Calculated properties

Pd$_{2}$PtAu in R3m, rhombohedral by r²SCAN => ε$_{2}$ at 3 eV excluding the intraband (Drude) term 10, ε$_{2}$ at 5 eV excluding the intraband (Drude) term 4.6
Pd$_{3}$AuZn$_{4}$ in P4/mmm, tetragonal by r²SCAN => unscreened plasma frequency 6.75 eV, root mean square (RMS) electron velocity on the Fermi surface 9.95 ×10⁵ m/s, figure of merit ρ$_{0λ}$ 11.6 ×10⁻¹⁶ Ω m², lowest Drude plasma frequency 6.29 eV, highest plasma frequency ω$_{p}$ in any direction 7.59 eV, ρ × λ (best axis) 10.5 ×10⁻¹⁶ Ω m²
SrIn$_{2}$Bi$_{2}$ in Cmcm, orthorhombic by r2SCAN+rVV10 => DOS(E$_{F}$) 0.44 per eV per atom
Sr$_{2}$La$_{2}$CoW$_{2}$O$_{12}$ in R$\bar{3}$m, rhombohedral by r2SCAN+U => W 5d PDOS per atom integrated over occupied states 3.0, mean energy of the filled tungsten 5d states measured from the valence band edge -5.56 eV, O 2p PDOS per atom integrated over occupied states 5.0, mean energy of the filled oxygen 2p states measured from the valence band edge -3.52 eV